Simulation summary

an N vacancy near the interface of Si3N4 on the polar faces of GaN (3.7 Å into the amorphous Si3N4 from interface 1, the Ga face, (0001), of GaN against Si3N4, at a site bonded to 3 Si) was studied in DFT (r2SCAN) (remark: one site in one model; shallow levels aren't counted; a nearby site is lower; a lower state of another sort isn't counted; the defect moves or rebonds away from this site; includes a wider rearrangement of the stack; probably a metastable form), where its stable charge state at the VBM of GaN equals 3 e.